First-principles data

According to LDA, trigonal ordered Mg0.5Zn0.5S (P3m1, No. 156) has a ΔEf of -1.19 eV per atom.
According to LAK, orthorhombic Ba2SnWS6 (barium tin tungsten sulfide) (Pmn21, No. 31) (remark: doubtful: it includes the strain energy of another functional's geometry) has a ΔEf of -1.25 eV per atom.
According to PET-OMat-S (machine-learned potential), SrScS2 (Imma) (C2/m order) has a ΔEf of -1.87 eV per atom.
At the PET-OMat-S (machine-learned potential) level, tetragonal Cr-Ni-Pt compound Cr2NiPt5 (I4/mmm, No. 139) shows a ΔEf of -0.24 eV per atom.
At the r²SCAN level, rhombohedral LiFeF6 (lithium iron fluoride) (R-3, No. 148) shows a ΔEf of -2.20 eV per atom.
According to SevenNet-l3i5 (machine-learned potential), cubic Ca-Mn-Au compound CaMnAu2 (Fm-3m, No. 225) has a ΔEf of -0.36 eV per atom.
At the LDA level, trigonal Hf2SnS5Te (P3m1, No. 156) (remark: doubtful: it includes the strain energy of another functional's geometry) shows a ΔEf of -1.15 eV per atom.
At the r²SCAN+rVV10 level, triclinic Li4H16Sb3PC4O12 (P1, No. 1) (remark: doubtful: it includes the strain energy of another functional's geometry) shows a ΔEf of -1.02 eV per atom.